Calculated properties

SevenNet-l3i5 (machine-learned potential) gives ordered Sn0.75Si0.25O2 in #71 an enthalpy of formation of -1.80 eV/atom. DFT-r2SCAN predicts that Nb2CrFe2Ru in #12 (remark: doubtful: it includes the strain energy of another functional's geometry) has an enthalpy of formation of 0.03 eV/atom. PET-OMAD-S (machine-learned potential) predicts that Cd2TaN3 in #12 has an enthalpy of formation of -0.23 eV/atom. SevenNet-0 (machine-learned potential) predicts that HgZn2O3 in Fdd2 has an enthalpy of formation of -1.03 eV/atom. PET-OMat-S (machine-learned potential) gives Hf2PtS2TeSe3 in Cm (remark: doubtful: it includes the strain energy of another functional's geometry) an enthalpy of formation of -0.94 eV/atom. TPSS gives IrSb2 in #14 (remark: doubtful: it includes the strain energy of another functional's geometry) an enthalpy of formation of -0.35 eV/atom. DFT-PBEsol gives Ga5As3Sb2 in I-4m2 (remark: doubtful: it includes the strain energy of another functional's geometry) an enthalpy of formation of -0.22 eV/atom. AM05 gives BaSrLaO3 in #15 (remark: doubtful: it includes the strain energy of another functional's geometry) an enthalpy of formation of -2.64 eV/atom. DFT-HSE06 gives Zn3STeSe in Cc an enthalpy of formation of -0.78 eV/atom. MACE-MPA-0 (machine-learned potential) predicts that Sc2HfP2 in #127 has an enthalpy of formation of -1.19 eV/atom. DFT-r2SCAN gives TiNb2Ga2 in #127 an enthalpy of formation of -0.45 eV/atom. DFT-r2SCAN gives Ca4GeTeSe4 in #87 an enthalpy of formation of -1.78 eV/atom. DFT-HSE06 predicts that KSO4 in P-1 (remark: doubtful: it relaxed to a cell whose proportions differ from the given one's by over 8%) has an enthalpy of formation of -1.58 eV/atom. Experimentally, it has a formation enthalpy of -1.656 eV/atom (triclinic). SevenNet-0 (machine-learned potential) gives Zn3BiI3 in Pm an enthalpy of formation of -0.47 eV/atom. DFT-r2SCAN predicts that ordered CdHf0.5Ti0.5O3 in #146 has an enthalpy of formation of -2.70 eV/atom. DFT-HSE06 predicts that Fe3PtNi4 in #65 has an enthalpy of formation of -0.28 eV/atom. DFT-r2SCAN gives Ba2Mn2AlIn5 in I4/mmm (remark: not the ground state) an enthalpy of formation of -0.22 eV/atom. DFT-r2SCAN gives Ag2Cu5 in I4/mmm an enthalpy of formation of 0.06 eV/atom. r2SCAN+SOC predicts that AlB2-type thorium disilicide has an enthalpy of formation of -0.63 eV/atom. In experiments on it, the formation enthalpy is -174.1 kJ/mol (hexagonal, 298 K). BEEF-vdW predicts that Nb8Mo6FeNi in #69 (remark: doubtful: it includes the strain energy of another functional's geometry) has an enthalpy of formation of -0.07 eV/atom. DFT-PBEsol predicts that CaIrO3-type magnesium metagermanate has an enthalpy of formation of -2.11 eV/atom. In experiments on MgGeO3 (phase not stated), the formation enthalpy is -1208.3 kJ/mol (298 K). DFT-PBEsol gives Mo3Ga2B2 in #71 an enthalpy of formation of 0.07 eV/atom. r2SCAN+rVV10 predicts that CoNi4 in #87 (remark: doubtful: it includes the strain energy of another functional's geometry) has an enthalpy of formation of 0.00 eV/atom. DFT-r2SCAN predicts that Na2PbI4 in #65 has an enthalpy of formation of -1.31 eV/atom. DFT (LDA) gives Y4Ir3Au in #123 an enthalpy of formation of -0.82 eV/atom. DFT-PBEsol predicts that ordered Ba1.5Ca0.5ZnNSb in #6 has an enthalpy of formation of -0.76 eV/atom. PET-OMat-S (machine-learned potential) gives Zr3TiCo4Ge4 in Cm an enthalpy of formation of -0.62 eV/atom. DFT-r2SCAN gives TaCu2Co3Al3 in #38 an enthalpy of formation of -0.13 eV/atom. DFT-r2SCAN predicts that ordered Mg0.5Zn0.5Se in #6 has an enthalpy of formation of -1.15 eV/atom. DFT-HSE06 predicts that SrZrPI in #160 (remark: doubtful: it includes the strain energy of another functional's geometry) has an enthalpy of formation of -1.14 eV/atom. PET-MAD-S 1.6 (machine-learned potential) gives kesterite-type copper zinc germanium selenide an enthalpy of formation of -0.44 eV/atom. MACE-MPA-0 (machine-learned potential) predicts that LaZnPS in #166 has an enthalpy of formation of -1.20 eV/atom.